First-principles data

* Ca4Fe3O9 in Cm, monoclinic: r2SCAN meta-GGA volume 11.9 Å³/atom
* W3IrB3 in Cmcm: r2SCAN meta-GGA volume 11.1 Å³/atom
* VSiB in Cmcm, orthorhombic: r2SCAN meta-GGA volume 9.9 Å³/atom
* Ba3Gd4O9 in R3, rhombohedral: r2SCAN meta-GGA volume 17.7 Å³/atom